{"formula": "tetragonal AgBa₈Pd₅", "sg": "I4̄", "xc": "r2SCAN", "enthalpy of formation [eV atom⁻¹]": -0.46}
{"formula": "tetragonal MgPd₄Zn₈", "sg": "I4/mmm", "xc": "r2SCAN", "shortest Pd–Zn distance [Å]": 2.55, "shortest Mg–Zn distance [Å]": 2.89}
{"formula": "monoclinic Br₆Hg₇P₄", "sg": "P2₁/c", "xc": "r2SCAN+rVV10", "valence-band hole effective mass at an angle of 12° to a [m_0]": 1.7, "hole effective mass along b [m_0]": 2.6, "effective mass of holes at 12° to the ab-plane normal [m_0]": 3.6}
{"formula": "monoclinic BaSO₃ (barium sulphite)", "sg": "P2₁/m", "xc": "r2SCAN", "effective mass of electrons [m_0]": 1.00}
{"formula": "tetragonal As₃Ba₂O₂Sr₄", "sg": "I4/mmm", "xc": "r2SCAN+rVV10", "hyperbolic bandwidth [eV]": 0.18, "interband ε_2 averaged over 800–2500 nm": 4.8}
{"formula": "tetragonal Cu₂NbSn₄Ti", "sg": "P4mm", "xc": "r2SCAN", "Fermi-level density of states g(E_F) in the presence of SOC [per eV per atom]": 0.30}
{"formula": "Y4PS3", "sg": "I4/mmm", "xc": "r2SCAN", "wavelength at the reflectance minimum [nm]": 490, "R_min at the reflectivity dip [%]": 5}
{"formula": "tetragonal CuFe₄Rh₅", "sg": "P4/mmm", "xc": "r2SCAN", "n(Fe 3d) per atom summed over filled states": 6.4, "normalized first moment of the occupied Fe 3d projected density of states about E_F [eV]": -3.94, "n(Rh 4d) per atom summed over filled states": 8.4, "normalized first moment of the occupied Rh 4d projected density of states about E_F [eV]": -3.00, "n(Cu 3d) per atom summed over filled states": 9.7, "normalized first moment of the occupied Cu 3d projected density of states about E_F [eV]": -2.40}
{"formula": "monoclinic Co₂NbO₉Sr₃", "sg": "C2", "xc": "r2SCAN+U", "absolute value of eQV_zz/h at the niobium nucleus [MHz]": 12.1, "highest pure quadrupole resonance frequency of niobium [MHz]": 1.94}
{"formula": "orthorhombic PtRhTe₂", "sg": "Amm2", "xc": "r2SCAN", "avg. Bader charge (Pt) [e]": -0.52, "avg. Bader charge (Rh) [e]": -0.19, "avg. Bader charge (Te) [e]": 0.36}
{"formula": "tetragonal Ba₂PaS₆Sb", "sg": "P4/mmm", "xc": "r2SCAN+rVV10", "enthalpy of formation [eV atom⁻¹]": -1.68}
{"formula": "rhombohedral Al₂Ba₃Pt₇", "sg": "R3̄m", "xc": "r2SCAN", "elastic shear modulus [GPa]": 43.5, "modulus of elasticity [GPa]": 115, "Poisson's ratio σ": 0.32, "calculated density [g/cc]": 12.4, "modulus of hydrostatic compression [GPa]": 110, "universal anisotropic index": 0.18}